Q: What does r²SCAN give for an O atom (bonded to 2 Ga and 1 Zn; 3.89 Å from the defect) at an O vacancy (charge +2; the missing O was bonded to 1 In, 1 Ga and 1 Zn; nearest metals In at 2.3 Å, Zn at 2.4 Å, Ga at 2.7 Å, Zn at 2.9 Å and Zn at 3.5 Å) in low-density amorphous structure of InGaZnO₄ at 4.75 grams per cubic centimetre (remark: not checked against measurements; a learned potential made the glass; includes a lasting rearrangement of the glass; without the cell's charged background, about 0.2 eV higher per unit of positive charge; with the core hole its sign may differ)?
A: The initial-state ΔBE(O 1s) vs. the O mean in the defect-free film is 0.19 eV and the defect-induced initial-state shift in the O 1s binding energy of the same atom is 0.10 eV.